First-principles data

r2SCAN+rVV10 run on fluorinated β-Ga2O3(010), with 2.9 terminal F and 8.7 bridging F per nm², etch step *GaF3 + HF(g) → *GaF3-F + H (on 1 O) (HF splitting its H-F bond), A_cell = 1.37 nm² (remark: the surface is metastable, as it has a lower form) finished: Ga-F distance at the transition state (a bond that the reaction forms) = 1.89 Å, F-H distance at the transition state (a bond that the reaction breaks) = 1.16 Å, lower bound on the transition state's imaginary frequency = 889 cm-1